Calculations on CoPt2Ni2 [R3m] with r2SCAN+rVV10 yield a density of states within about 0.4 eV of the Fermi level of 0.964 states/eV per atom, a spin polarisation near the Fermi level of -62.87 % and a largest spin moment on one atom of 2.110 μB.